DFT results

r2SCAN+rVV10 gives Sn-119 Mossbauer data on Ba2CaSn2Sb4 (space group C2/m) an isomer shift against CaSnO3 or SnO2 (Sn) of 2.73 mm/s, a quadrupole splitting (Sn) of -0.90 mm/s, a field gradient Vzz (Sn) of 9.57 ×10²¹ V/m² and a field gradient's asymmetry (Sn) of 0.93. r2SCAN+rVV10 gives Th5Sb4As (space group R-3m) a resistivity times mean free path along worst axis of 21.6 ×10⁻¹⁶ Ω m². r²SCAN predicts that LiLa2InS5 (space group Cmc21) has an energy above hull of 31 meV/atom, a cohesive energy of 4.83 eV/atom and a density of 4.63 g/cm³. r2SCAN+rVV10 predicts that spinel ZnSc2Te4 has an interband ε2 (0.5 eV) of 0.84, an interband ε2 (0.75 eV) of 0.38, an interband ε2 (1 eV) of 0.53, an interband ε2 (1.25 eV) of 0.75, an interband ε2 (1.5 eV) of 1.7 and an interband ε2 (2 eV) of 11. r2SCAN+U gives Mn3FeNb8O24 (space group P2) a distance to the next valence band of its spin of 0.58 eV and a distance to the valence top of the other spin of 0.65 eV. r2SCAN+rVV10 gives MnSb4S7 (space group C2/m) a mean electron effective mass of 0.25 electron masses. r²SCAN predicts that K3YTa2O8 (space group P-3m1) has an electron mass (in the ab plane) of 0.50 m_e and an electron mass (along c) of 0.67 m_e. r2SCAN+U gives BiMgNi2O6 (space group R3) a magnetisation of 0.33 T and a spin polarisation at Fermi level of 100 %. r²SCAN predicts that Tb3ReO7 (space group Amm2) (remark: 4f levels left out; 4f moments left out) has a gap slope with pressure of -0.8 meV/GPa, a computed gap slope with log volume of 0.11 eV, a computed least direct gap slope with log volume of 0.33 eV, a log moment slope with log volume of 0.23 and a hydrostatic bulk modulus of 135 GPa. r2SCAN+rVV10 gives Cs2Li2PaS4 (space group C2/m) an energy above hull of 0.0 meV/atom, a cohesive energy of 4.39 eV/atom, a density of 4.49 g/cm³ and a formation energy with spin-orbit coupling of -1.722 eV/atom. r²SCAN predicts that ScOsB2 (space group Pnma) has a shear modulus of 139 GPa, a Young's modulus of 350 GPa, a Poisson ratio of 0.26, a density of 9.47 g/cm³, a hydrostatic bulk modulus of 239 GPa and a universal anisotropy index of 0.42. r²SCAN predicts that LaSiP3 (space group Pna21) has an electrons per atom (filled shells, La 5d) of 1.9, a band centre from the valence band top (filled shells, La 5d) of -2.73 eV, an electrons per atom (filled shells, La 4f) of 0.2, a band centre from the valence band top (filled shells, La 4f) of -1.45 eV, an electrons per atom (filled shells, Si 3p) of 2.4 and an electrons per atom (filled shells, P 3p) of 3.7.